Calculated properties

compound  symmetry  method  result
YCuC  C2/m, #12  r2SCAN  ε2^inter(3 eV) 9.7; ε2^inter(5 eV) 6.4
CeHfF7  P21, #4  r2SCAN+U  occupation n_2p per F atom 5.5; F 2p-band center vs. VBM (occupied states) -5.73 eV
K4P21I  Cmcm  r2SCAN+rVV10  hydrostatic pressure coefficient of the energy gap -154 meV/GPa; theoretical change in band gap per unit volumetric strain 2.83 eV; theoretical dE_g^dir/d ln V 2.23 eV; bulk modulus 18.4 GPa
CsTlSeO3  P-3m1, #164  r2SCAN  volume 22.3 Å3/atom